First-principles data

Task: estimate the HISS result for Sn2Ge3C (space group P3m1) (+2.4% biaxial strain in the (10-10) plane, other dimensions held).
Answer: calculated band gap 0.00 eV

Task: estimate the TM result for Cd2Hg2S3Te (space group Pc).
Answer: hole mass (harmonic mean over directions) 0.165 m_e